Computed values

CdSnZn2O4 in Pm, neutral Zn vacancy (site 1 of 2), 32-atom cell, from the pure elements
functional: PET-MAD-S 1.6+D3(BJ) (machine-learned potential)
remark: doubtful: a label or description may not fit the structure that was computed
formation energy: 4.18 eV

YScIr in Pnma, no. 62
functional: MS-B86bl
N(E) within ~0.4 eV of EF: 0.865 states/eV per atom